Si(100)-(2×1):Cl with Cl–Si–Si–Cl dimers, surface Si atom (bonded to Cl and Si, and to 2 F of the adsorbate; level with the adsorbate-free surface's top heavy atom) beside reacted NF3 (split into N (on Si) and 3 × F (on Si)), adsorbed at a surface density of 0.85 × 10¹⁴ per cm²; HSE06 ΔSCF on r2SCAN+rVV10 geometries (remark: other products may be lower); Si 2p3/2 XPS peak position on a binding-energy scale zeroed at the adsorbate-free surface's vacuum level and calibrated with one measured line: 108.29 eV; Si 2p3/2 binding energy shift relative to the substrate peak: 3.22 eV